DFT results

We ran HSE06 on BiGaO3 (Pcca) and found that its computed least direct gap is 3.17 eV and its computed band gap with spin-orbit coupling is 2.91 eV.

We ran r²SCAN+rVV10 on YInP2 (P3m1) and found that its energy of formation is -0.89 eV per atom.

We ran r2SCAN on ScFe (Pm-3m) and found that its density is 4.92 g/cm³, its cohesive energy is 4.23 eV/atom and its states at Fermi level is 1.45 per eV per atom.

We ran r²SCAN+rVV10 on AcCuAs2 (Imm2) and found that its volume is 22.4 Å³ per atom.